Calculated properties

Formula & Symmetry & Case & Method & Remark & Result \\
\hline
Fr2NiH4 & I4/mmm & - & HSE & doubtful & hole effective mass m$_h$* harmonically averaged over directions 8.020 m_0 \\
orthorhombic Zn$_4$SSe$_2$Te & Amm2, orthorhombic & - & GGA-PBEsol & - & hole effective mass m$_h$* harmonically averaged over directions 0.218 m_0; Hill-averaged shear modulus G$_H$ 28.34 GPa; Young's modulus (Voigt–Reuss–Hill average) 73.93 GPa; highest zone-center phonon frequency of the computed cell 283.6 1/cm; ν$_H$ 0.304; isotropic aggregate V$_P$ 4.379 km s⁻¹ \\
cubic Zr$_3$GeO$_8$ & P$\bar{4}$3m, cubic & - & HISS & doubtful & hole effective mass m$_h$* harmonically averaged over directions 2.825 m_0 \\
SnGeSi4N8 & Pm & - & r²SCAN & doubtful & hole effective mass m$_h$* harmonically averaged over directions 1.409 m_0 \\
monoclinic InSb$_3$STe$_5$ & Cm, monoclinic & - & vdW-DF3-opt2 & doubtful: the gap is so narrow that the bands may be inverted & hole effective mass m$_h$* harmonically averaged over directions 0.256 m_0 \\
monoclinic tantalum molybdenum rhenium selenide TaMoReSe$_6$ & Cm, monoclinic & - & BEEF-vdW & - & hole effective mass m$_h$* harmonically averaged over directions 1.952 m_0 \\
orthorhombic BaSrAl$_4$S$_4$Se$_4$ & C222, orthorhombic & - & optB88-vdW & - & hole effective mass m$_h$* harmonically averaged over directions 0.842 m_0 \\
Na2SnGeF4Br2 & Pm & - & rev-vdW-DF2 & doubtful & hole effective mass m$_h$* harmonically averaged over directions 1.635 m_0 \\
orthorhombic yttrium molybdenum nitride YMoN$_3$ & Ama2, orthorhombic & - & GGA-PBEsol & - & hole effective mass m$_h$* harmonically averaged over directions 0.829 m_0; Hill-averaged shear modulus G$_H$ 62.14 GPa; Young's modulus (Voigt–Reuss–Hill average) 161.7 GPa; ν$_H$ 0.301; isotropic aggregate V$_P$ 6.449 km s⁻¹ \\
tetragonal AgZnPS$_4$ & I$\bar{4}$, tetragonal & - & HSE & - & hole effective mass m$_h$* harmonically averaged over directions 0.804 m_0 \\
orthorhombic Mg$_4$TeS$_3$ & Amm2, orthorhombic & - & WC+SOC & - & hole effective mass m$_h$* harmonically averaged over directions 0.533 m_0 \\
trigonal Rb$_2$KTaNb$_2$O$_9$ & P3m1, trigonal & - & HSE & - & hole effective mass m$_h$* harmonically averaged over directions 1.639 m_0; elastic tensor component C$_{11}$ 218.4 GPa; elastic tensor component C$_{12}$ 73.82 GPa; elastic tensor component C$_{13}$ 37.93 GPa; elastic tensor component C$_{33}$ 219.3 GPa; elastic tensor component C$_{44}$ 21.31 GPa \\
monoclinic chromium aluminum selenide CrAlSe$_3$ & P2$_1$/m, monoclinic & - & TASK & - & hole effective mass m$_h$* harmonically averaged over directions 0.893 m_0; largest local spin magnetic moment μ$_{spin}$ 3.465 Bohr magnetons \\
monoclinic TeSe$_2$ & C2, monoclinic & 2D sheet, 2-layer slab & r²SCAN+D3(BJ) & - & hole effective mass m$_h$* harmonically averaged over directions 0.488 m_0 \\
trigonal manganese palladium oxide MnPd$_2$O$_6$ & P$\bar{3}$1m, trigonal & 2D sheet, 2-layer slab & rVV10 & - & hole effective mass m$_h$* harmonically averaged over directions 3.638 m_0; largest local spin magnetic moment μ$_{spin}$ 2.540 Bohr magnetons \\
monoclinic indium gallium selenide In$_3$GaSe$_4$ & Cm, monoclinic & - & DFT-LDA & doubtful: the gap is so narrow that the bands may be inverted & hole effective mass m$_h$* harmonically averaged over directions 0.089 m_0 \\
rhombohedral LaH$_2$I & R$\bar{3}$m, rhombohedral & - & MGGAC & - & hole effective mass m$_h$* harmonically averaged over directions 1.778 m_0 \\
monoclinic lithium magnesium tin selenide Li$_2$MgSnSe$_4$ & Pc, monoclinic & - & r²SCAN & - & hole effective mass m$_h$* harmonically averaged over directions 0.644 m_0 \\
tetragonal rubidium lithium telluride RbLiTe & P4/nmm, tetragonal & - & r²SCAN+D3(BJ) & doubtful & hole effective mass m$_h$* harmonically averaged over directions 0.805 m_0 \\
Ba2Sr2SeTe3 & Cmmm & - & GGA-PBEsol & - & hole effective mass m$_h$* harmonically averaged over directions 0.399 m_0; Hill-averaged shear modulus G$_H$ 20.70 GPa; Young's modulus (Voigt–Reuss–Hill average) 52.01 GPa; ΔE$_{mix}$ vs. Cmmm Ba$_4$SeTe$_3$ and Cmmm Sr$_4$SeTe$_3$ 13.80 meV/atom; ν$_H$ 0.256; isotropic aggregate V$_P$ 3.536 km s⁻¹ \\
Sc5AgSeS7 & R3m & - & r²SCAN & - & hole effective mass m$_h$* harmonically averaged over directions 0.893 m_0; ΔE$_{mix}$ vs. F$\bar{4}$3m Sc$_5$AgS$_8$ and F$\bar{4}$3m Sc$_5$AgSe$_8$ 1.719 meV/atom \\
Hf2ZrS4Se2 & Cm & - & MGGAC & - & hole effective mass m$_h$* harmonically averaged over directions 0.388 m_0 \\
trigonal Sr$_2$CN$_2$F$_2$ & P$\bar{3}$m1, trigonal & - & optB88-vdW & doubtful & hole effective mass m$_h$* harmonically averaged over directions 5.887 m_0 \\
monoclinic lanthanum titanium oxide La$_2$Ti$_2$O$_7$ & C2/m, monoclinic & - & r²SCAN+rVV10 & doubtful & hole effective mass m$_h$* harmonically averaged over directions 1.560 m_0 \\
monoclinic indium gallium aluminum phosphide InGa$_2$Al$_2$P$_5$ & Cm, monoclinic & - & MS0 & - & hole effective mass m$_h$* harmonically averaged over directions 0.329 m_0 \\
monoclinic OsHCl$_6$ & C2/m, monoclinic & - & r²SCAN+D3(BJ) & doubtful & hole effective mass m$_h$* harmonically averaged over directions 2.402 m_0 \\
orthorhombic MgZnGa$_2$Al$_2$O$_8$ & Imm2, orthorhombic & - & AK13 & doubtful & hole effective mass m$_h$* harmonically averaged over directions 2.175 m_0 \\
orthorhombic Cs$_4$Ca$_2$Cl$_4$IBr$_3$ & Amm2, orthorhombic & - & r²SCAN & doubtful & hole effective mass m$_h$* harmonically averaged over directions 1.859 m_0 \\
ordered CsK$_{0.25}$Rb$_{0.75}$HgTe & P222 & - & r²SCAN & - & hole effective mass m$_h$* harmonically averaged over directions 0.857 m_0; ΔE$_{mix}$ vs. P4222 CsRbHgTe and P4222 CsKHgTe 2.637 meV/atom \\
monoclinic SnGeSe$_2$ & P2$_1$/c, monoclinic & - & DFT-LDA & - & hole effective mass m$_h$* harmonically averaged over directions 0.349 m_0 \\
Rh4Bi3PS4 & R3 & - & mBJ & - & hole effective mass m$_h$* harmonically averaged over directions 0.421 m_0; median energy of optical excitations 2.495 eV \\
monoclinic lithium hafnium zirconium nitride Li$_2$Hf$_3$ZrN$_6$ & Cm, monoclinic & - & r²SCAN & doubtful & hole effective mass m$_h$* harmonically averaged over directions 0.784 m_0 \\